Calculated properties

non-crystalline Ga-Zn oxide of metal composition Ga:Zn = 2:1, Zn atom (bonded to 4 O; 3.58 Å from the defect) at an O vacancy (charge 0; the missing O was bonded to 2 Ga and 2 Zn; nearest metals Ga at 1.4 Å, Ga at 1.6 Å, Zn at 2.1 Å, Zn at 2.6 Å and Ga at 3.4 Å) / r2SCAN meta-GGA (remark: not checked against measurements; a learned potential made the glass; with the core hole its sign may differ) / initial-state Zn 1s binding-energy shift (relative to its element's mean in the defect-free film) -0.39 eV / initial-state Zn 1s binding-energy shift (relative to the same atom without the defect) 0.03 eV
non-crystalline In-Zn oxide of metal composition In:Zn = 1:5, Zn atom (bonded to 4 O; 3.11 Å from the defect) at an O vacancy holding one H (charge +1; as H on metal; the missing O was bonded to 4 Zn; nearest metals Zn at 1.8 Å, Zn at 1.8 Å, Zn at 2.4 Å, Zn at 2.9 Å and Zn at 3.1 Å) / r2SCAN meta-GGA (remark: not checked against measurements; a learned potential made the glass; without the cell's charged background, about 0.2 eV higher per unit of positive charge; with the core hole its sign may differ) / initial-state Zn 1s binding-energy shift (relative to its element's mean in the defect-free film) -0.03 eV / initial-state Zn 1s binding-energy shift (relative to the same atom without the defect) 0.01 eV